- CaTi₂Ga₄ (space group I4/mmm): r2SCAN meta-GGA (remark: metallic, and in good metals electrons carry most of the heat) electronic thermal conductivity by Wiedemann Franz at 300 K 15 W/(m K), bulk over shear modulus 1.69, longitudinal sound speed 5.37 km/s, transverse sound speed 3.09 km/s, mean sound speed 3.43 km/s, Debye temperature 390 K, minimum lattice thermal conductivity 0.94 W/(m K)
- Zr₄Sn₂CN (space group P3̄m1): r2SCAN meta-GGA (remark: metallic, and in good metals electrons carry most of the heat) electronic thermal conductivity by Wiedemann Franz at 300 K 36 W/(m K), bulk over shear modulus 1.69, longitudinal sound speed 5.89 km/s, transverse sound speed 3.39 km/s, mean sound speed 3.76 km/s, Debye temperature 430 K, minimum lattice thermal conductivity 1.0 W/(m K)
- RuRh2Al3 (space group P4/mmm): r2SCAN meta-GGA (remark: metallic, and in good metals electrons carry most of the heat) electronic thermal conductivity by Wiedemann Franz at 300 K 140 W/(m K), bulk over shear modulus 1.73, longitudinal sound speed 6.88 km/s, transverse sound speed 3.93 km/s, mean sound speed 4.37 km/s, Debye temperature 551 K, minimum lattice thermal conductivity 1.5 W/(m K)
- Ti4N3 (space group Cmmm): r2SCAN meta-GGA (remark: metallic, and in good metals electrons carry most of the heat) electronic thermal conductivity by Wiedemann Franz at 300 K 25 W/(m K), bulk over shear modulus 1.88, longitudinal sound speed 8.91 km/s, transverse sound speed 4.97 km/s, mean sound speed 5.53 km/s, Debye temperature 747 K, minimum lattice thermal conductivity 2.2 W/(m K)
- InNbS₂ (space group P6̄m2): r2SCAN meta-GGA (remark: metallic, and in good metals electrons carry most of the heat) electronic thermal conductivity by Wiedemann Franz at 300 K 10 W/(m K), bulk over shear modulus 1.72, longitudinal sound speed 4.31 km/s, transverse sound speed 2.47 km/s, mean sound speed 2.74 km/s, Debye temperature 296 K, minimum lattice thermal conductivity 0.68 W/(m K)
- trinickel disulphide (space group R32): r2SCAN meta-GGA (remark: metallic, and in good metals electrons carry most of the heat) electronic thermal conductivity by Wiedemann Franz at 300 K 40 W/(m K), bulk over shear modulus 2.23, longitudinal sound speed 6.04 km/s, transverse sound speed 3.20 km/s, mean sound speed 3.58 km/s, Debye temperature 451 K, minimum lattice thermal conductivity 1.2 W/(m K)
- SrMg3Ag2 (space group P6/mmm): r2SCAN meta-GGA (remark: metallic, and in good metals electrons carry most of the heat) electronic thermal conductivity by Wiedemann Franz at 300 K 70 W/(m K), bulk over shear modulus 2.05, longitudinal sound speed 4.06 km/s, transverse sound speed 2.21 km/s, mean sound speed 2.46 km/s, Debye temperature 253 K, minimum lattice thermal conductivity 0.56 W/(m K)
- SrCaN (space group C2/m): r2SCAN+rVV10 (remark: metallic, and in good metals electrons carry most of the heat) electronic thermal conductivity by Wiedemann Franz at 300 K (r2SCAN) 74 W/(m K), bulk over shear modulus 2.45, longitudinal sound speed 4.07 km/s, transverse sound speed 2.09 km/s, mean sound speed 2.35 km/s, Debye temperature 234 K, minimum lattice thermal conductivity 0.52 W/(m K)
- TaGa₂Al (space group I4̄m2): r2SCAN meta-GGA (remark: metallic, and in good metals electrons carry most of the heat) electronic thermal conductivity by Wiedemann Franz at 300 K 27 W/(m K), bulk over shear modulus 1.39, longitudinal sound speed 5.55 km/s, transverse sound speed 3.36 km/s, mean sound speed 3.71 km/s, Debye temperature 443 K, minimum lattice thermal conductivity 1.1 W/(m K)
- MgZr₄Cu (space group P4/mmm): r2SCAN meta-GGA (remark: metallic, and in good metals electrons carry most of the heat) electronic thermal conductivity by Wiedemann Franz at 300 K 11 W/(m K), bulk over shear modulus 2.18, longitudinal sound speed 4.72 km/s, transverse sound speed 2.52 km/s, mean sound speed 2.82 km/s, Debye temperature 303 K, minimum lattice thermal conductivity 0.71 W/(m K)
- CaNiIn₄ (space group Cmcm): r2SCAN meta-GGA (remark: metallic, and in good metals electrons carry most of the heat) electronic thermal conductivity by Wiedemann Franz at 300 K 53 W/(m K), bulk over shear modulus 1.92, longitudinal sound speed 3.89 km/s, transverse sound speed 2.16 km/s, mean sound speed 2.40 km/s, Debye temperature 254 K, minimum lattice thermal conductivity 0.57 W/(m K)
- Ir₂B₃ (space group P6₃/mmc): r2SCAN meta-GGA (remark: metallic, and in good metals electrons carry most of the heat) electronic thermal conductivity by Wiedemann Franz at 300 K (PBEsol + spin-orbit coupling) 13 W/(m K), bulk over shear modulus 2.71, longitudinal sound speed 5.74 km/s, transverse sound speed 2.86 km/s, mean sound speed 3.20 km/s, Debye temperature 441 K, minimum lattice thermal conductivity 1.4 W/(m K)
- Ta₆RhIr (space group Pm3̄): r2SCAN meta-GGA (remark: metallic, and in good metals electrons carry most of the heat) electronic thermal conductivity by Wiedemann Franz at 300 K 37 W/(m K), bulk over shear modulus 1.96, longitudinal sound speed 4.97 km/s, transverse sound speed 2.74 km/s, mean sound speed 3.06 km/s, Debye temperature 354 K, minimum lattice thermal conductivity 0.88 W/(m K)
- EuPd₂P₂ (space group I4/mmm): r2SCAN meta-GGA (remark: metallic, and in good metals electrons carry most of the heat) electronic thermal conductivity by Wiedemann Franz at 300 K (PBEsol) 35 W/(m K), bulk over shear modulus 2.24, longitudinal sound speed 4.83 km/s, transverse sound speed 2.56 km/s, mean sound speed 2.86 km/s, Debye temperature 330 K, minimum lattice thermal conductivity 0.83 W/(m K)
- niobium triselenide (space group P2₁/m): r2SCAN+rVV10 (remark: metallic, and in good metals electrons carry most of the heat) electronic thermal conductivity by Wiedemann Franz at 300 K (PBEsol) 2.9 W/(m K), bulk over shear modulus 1.67, longitudinal sound speed 3.59 km/s, transverse sound speed 2.07 km/s, mean sound speed 2.30 km/s, Debye temperature 246 K, minimum lattice thermal conductivity 0.55 W/(m K)
- Ti₄CN₃ (space group R3̄m): r2SCAN meta-GGA (remark: metallic, and in good metals electrons carry most of the heat) electronic thermal conductivity by Wiedemann Franz at 300 K 40 W/(m K), bulk over shear modulus 1.40, longitudinal sound speed 10.3 km/s, transverse sound speed 6.23 km/s, mean sound speed 6.89 km/s, Debye temperature 964 K, minimum lattice thermal conductivity 2.8 W/(m K)